Computed values

- orthorhombic MnFe4PdNi2 (Pmmm): r2SCAN (remark: doubtful: it includes the strain energy of another functional's geometry) formation energy -0.03 eV per atom
- tetragonal LiCaBN2 (I-4m2): PET-OMAD-S (machine-learned potential) formation energy -1.03 eV per atom
- rhombohedral W3VCrN5 (R3m): r2SCAN (remark: not the ground state) formation energy -0.36 eV per atom
- orthorhombic Bi2SnO5 (Cmc21): PBEsol formation energy -1.39 eV per atom
- trigonal Sr3Nb2TiO9 (P-3m1): MACE-MPA-0 (machine-learned potential) formation energy -3.05 eV per atom
- hexagonal Ta2WTiSe8 (P-6m2): HSE06+D3(BJ) (remark: doubtful: it includes the strain energy of another functional's geometry) formation energy -0.88 eV per atom
- PuGa (I4/mmm): PBEsol+D3(BJ)-ATM (remark: doubtful: it relaxed to a cell whose proportions differ from the given one's by over 8%) formation energy -0.40 eV per atom
- orthorhombic AlMo5 (Cmmm): RPA@r2SCAN formation energy -0.06 eV per atom